First-principles data

orthorhombic SrPd2Pt2Ag (Imm2, no. 44) by DFT (PBEsol) -> average volume per atom 18 Å³ per atom
rhombohedral Ta2GeC (R3m, no. 160) by DFT (PBEsol) -> average volume per atom 14 Å³ per atom
rhombohedral ordered Ga0.8Al0.2P0.4As0.6 (R3m, no. 160) by GFN1-xTB (tight binding) -> average volume per atom 23 Å³ per atom
orthorhombic FrRbKNaOBr2 (Imm2, no. 44) by DFT (PBEsol) -> average volume per atom 32 Å³ per atom
trigonal PdAuNiSn2 (P3m1, no. 156) by DFT (PBEsol) -> average volume per atom 18 Å³ per atom
tetragonal Sr2NbO4 (I4/mmm, no. 139), P = 10 GPa by HISS -> average volume per atom 14 Å³ per atom
triclinic GaBrI2 (P-1, no. 2), P = 2 GPa by DFT (LDA) -> average volume per atom 31 Å³ per atom
Li2LaAlO4 (I-42m), +1.6% biaxial strain in the (110) plane by optB88-vdW -> average volume per atom 12 Å³ per atom
tetragonal HfNb2VC4 (P4/mmm, no. 123) by PET-MAD-S 1.6 (machine-learned potential) -> average volume per atom 11 Å³ per atom
trigonal potassium hexafluoroplumbate(IV) (P-3m1, no. 164) by DFT (r2SCAN) -> average volume per atom 16 Å³ per atom
cubic LuNi4Ga (F-43m, no. 216) by hybrid DFT (HSE06) -> average volume per atom 13 Å³ per atom
La2InCu (Fm-3m) by DFT (r2SCAN) -> average volume per atom 28 Å³ per atom